DFT results

With ωB97M-V/SMD//B3LYP-D4, we obtain for the intermediate in the aqueous cleavage of the As-O bond of As(OH)2-OAs(OH)2 (a cluster model of the native oxide of a III-V compound of As) by F⁻ (3 further explicit waters, etchant at 1 mol/L, associative path; at this point: adduct) a As-O Wiberg bond order (bond to the leaving group) of 0.65, an intrinsic atomic orbital charge on the central As of 1.33 e, an intrinsic atomic orbital charge on the leaving O of -0.90 e and a As-F Wiberg bond order (new bond) of 0.20.
Calculations on the transition state in the aqueous cleavage of the As-O bond of As(OH)2-OAs(OH)2 (a cluster model of the native oxide of a III-V compound of As) by HF with H3O⁺ (3 further explicit waters, etchant at 1 mol/L, its parts already together, direct path with no adduct; at this point: As-F forms, As-O breaks and 2 H transfers) with ωB97M-V/SMD//B3LYP-D4 yield a As-O Wiberg bond order (bond to the leaving group) of 0.54, an intrinsic atomic orbital charge on the central As of 1.40 e, an intrinsic atomic orbital charge on the leaving O of -0.74 e and a As-F Wiberg bond order (forming bond) of 0.16.